Calculated properties

Sn2SeO5 (P-421c) by DFT-PBEsol → bulk modulus 16 GPa
tetragonal Pt$_{9}$MnTa$_{2}$ (P4/mmm), on the lattice of Zr2MnPt9 by SevenNet-l3i5 (machine-learned potential) → bulk modulus 199 GPa
tetragonal SnZn$_{2}$Co$_{4}$Fe (P4/mmm) by DFT (LDA) → bulk modulus 211 GPa
BaAg2 (Cmmm) by HISS → bulk modulus 31 GPa
orthorhombic NiTiSi$_{3}$ (Cmmm) by DFT-PBEsol → bulk modulus 152 GPa
AuScO2 (R-3m), on the lattice of AgScO2 by DFT-HSE06 → bulk modulus 143 GPa
tetragonal PtVHf$_{2}$ (P4/mmm) by DFT-PBEsol → bulk modulus 170 GPa
rhombohedral Zn$_{2}$Hg$_{2}$CdSe$_{5}$ (R3m) by Stillinger-Weber (force field) → bulk modulus 58 GPa
tetragonal GaAlAgLiS$_{4}$ (I-4) by DFT-r2SCAN → bulk modulus 58 GPa
trigonal IrNaRbF$_{6}$ (P312) by DFT-PBEsol → bulk modulus 22 GPa
tetragonal Sn$_{5}$Fe (I4/mcm) by DFT-PBEsol → bulk modulus 64 GPa
tetragonal Cu$_{2}$NiPd$_{3}$ (P4/mmm) by DFT-PBEsol → bulk modulus 191 GPa